Simulation summary

According to r²SCAN, monoclinic TbInF4 (space group Cm, monoclinic) has an energy of formation of -3.5 eV per atom. According to HSE06, CaB2O4 (space group Pbcn) has a static permittivity of 7.